intermetallic Fe6CoPt(211) surface [Pm-3, #200] by DFT-r2SCAN => E_surf 2.31 J m⁻²
copper magnesium aluminum telluride CuMg2AlTe4 [I-42m, #121], (211) face by r2SCAN+rVV10 => E_surf 0.57 J m⁻²
intermetallic Fe4Rh3Pd(321) surface [Im-3m, #229] by DFT-r2SCAN => E_surf 2.13 J m⁻²
rock-salt VH(311) surface [Fm-3m, #225] by DFT-r2SCAN => E_surf 2.02 J m⁻²
Sr4Tc5O15 [P4/m], (120) surface by DFT-r2SCAN => E_surf 1.21 J m⁻²
ScZr2NbFe8 [R3m], (11-20) surface by r2SCAN+rVV10 => E_surf 2.75 J m⁻²
Ba2SrWO6 [Fm-3m], (110) surface by DFT-r2SCAN => E_surf 0.96 J m⁻²
BaB6 [Pm-3m], (111) surface by DFT-r2SCAN => E_surf 1.95 J m⁻²